r2SCAN on HSE06 geometries predicts that Au substituting for Ga in cubic GaAs (q = +1, S = 3/2, approximately C_3v symmetry) (remark: the ground state is unsure) has a sum of As atomic spin populations of 2.19 electrons, a sum of Au atomic spin populations of 0.42 electrons and a sum of Ga atomic spin populations of 0.38 electrons.